| compound | space group | method | mass per unit volume [g/cm³] | formation energy ΔEcp relative to the most competing phases [meV per atom] | E_coh per atom [eV/atom] | experimental value |
|---|---|---|---|---|---|---|
| orthorhombic bismuth titanate | Aea2 | DFT-r2SCAN | 7.93 | -16 | 5.30 | density 7.85 g/cm³ (orthorhombic) |